Calculated properties

| Formula | Space group | Theory | Remark | Mixing energy relative to Sr2RuGa and Ca2RuGa in the R3m structure [meV atom⁻¹] |
|---|---|---|---|---|
| monoclinic GaRuCaSr | Pm | r²SCAN+D3(BJ)-ATM | doubtful: it includes the strain energy of another functional's geometry | 5.151 |